DFT results

When the (0001) surface of InGaO2 in R-3m is calculated with r2SCAN meta-GGA, the specific surface energy is 0.54 J/m^2.

When the (111) surface of Pt3Ge2 in Cmcm is calculated with r2SCAN meta-GGA, the specific surface energy is 1.18 J/m^2.

When a (0001)-oriented surface of AlTi4C3 in P63/mmc is calculated with r2SCAN meta-GGA, the specific surface energy is 2.13 J/m^2.

When the (001) surface of Sr3Pd2P3 in Cmcm is calculated with r2SCAN meta-GGA, the specific surface energy is 0.77 J/m^2.

When a (11-23)-oriented surface of In3ZnNa2 in R-3m is calculated with r2SCAN meta-GGA, the specific surface energy is 0.45 J/m^2.

When a (114)-oriented surface of In3CuSb2Te2 in P-4m2 is calculated with r2SCAN+rVV10, the specific surface energy is 0.50 J/m^2.

We ran r2SCAN meta-GGA on a (110)-oriented surface of tausonite (TiSrO3) and found that its specific surface energy is 1.22 J/m^2.

When a (001)-oriented surface of In5Au3Ca2 in Cmc21 is calculated with r2SCAN+rVV10, the specific surface energy is 1.02 J/m^2.

When the (001) surface of NaAgGa2O4 in P21 is calculated with r2SCAN meta-GGA, the specific surface energy is 1.09 J/m^2.

When a (100)-oriented surface of rutile-type MnF2 is calculated with r2SCAN+U, the specific surface energy is 0.64 J/m^2.

We ran r2SCAN meta-GGA on a (10-11)-oriented surface of 4H-RhBaO3 in P63/mmc and found that its specific surface energy is 1.02 J/m^2.

When a (041)-oriented surface of In2AuCa in Cmcm is calculated with r2SCAN+rVV10, the specific surface energy is 0.97 J/m^2.

We ran r2SCAN meta-GGA on a (010)-oriented surface of wolframite-type TaScO4 and found that its specific surface energy is 1.05 J/m^2.

When the (120) surface of PrInO3 in Pnma is calculated with r2SCAN meta-GGA, the specific surface energy is 1.40 J/m^2.

We ran r2SCAN meta-GGA on a (111)-oriented surface of Mo2W in Fmmm and found that its specific surface energy is 3.40 J/m^2.

We ran r2SCAN meta-GGA on a (20-21)-oriented surface of Nb2CAs MAX phase and found that its specific surface energy is 1.92 J/m^2.

We ran r2SCAN meta-GGA on a (510)-oriented surface of Zn4Cu4Ca3 in Immm and found that its specific surface energy is 0.89 J/m^2.

When a (230)-oriented surface of SrBa2Sb2 in P21/c is calculated with r2SCAN+rVV10 (remark: may be polar), the specific surface energy is 0.63 J/m^2.

When the (100) surface of Ba4P2O in Pbca is calculated with r2SCAN+rVV10, the specific surface energy is 0.54 J/m^2.

When a (21-30)-oriented surface of Zn6Au4Sr in P-6m2 is calculated with r2SCAN meta-GGA, the specific surface energy is 0.92 J/m^2.

We ran r2SCAN+rVV10 on the (201) surface of PdInSn2 in Cmce and found that its specific surface energy is 0.86 J/m^2.

We ran r2SCAN meta-GGA on the (201) surface of LaNi4As2 in P42/mnm and found that its specific surface energy is 1.14 J/m^2.

We ran r2SCAN+rVV10 on a (010)-oriented surface of As2S5 in Fdd2 and found that its specific surface energy is 0.16 J/m^2.

We ran r2SCAN meta-GGA on a (031)-oriented surface of InZnAgTe3 in C222 and found that its specific surface energy is 0.29 J/m^2.

We ran r2SCAN meta-GGA on a (211)-oriented surface of Co8Mn in I4/mmm and found that its specific surface energy is 2.58 J/m^2.

We ran r2SCAN meta-GGA on a (112)-oriented surface of Co2Fe2ErB in Cmm2 and found that its specific surface energy is 2.34 J/m^2.

When a (201)-oriented surface of Ni4CaP2 in P42/mnm (NM calculation) is calculated with r2SCAN meta-GGA, the specific surface energy is 1.51 J/m^2.

When a (001)-oriented surface of CdCu2SiTeSe3 in Cm is calculated with r2SCAN meta-GGA (remark: may be polar), the specific surface energy is 0.68 J/m^2.

We ran r2SCAN+rVV10 on a (011)-oriented surface of Cu2SiSeS2 in Imm2 (remark: may be polar) and found that its specific surface energy is 0.59 J/m^2.

When the (111) surface of ZrRhCu2 in I4/mmm is calculated with r2SCAN+rVV10, the specific surface energy is 2.28 J/m^2.

We ran r2SCAN meta-GGA on a (131)-oriented surface of VCa5O6 in C2/m and found that its specific surface energy is 0.84 J/m^2.

We ran r2SCAN+rVV10 on a (112)-oriented surface of SnGeO4 in I-4 and found that its specific surface energy is 0.80 J/m^2.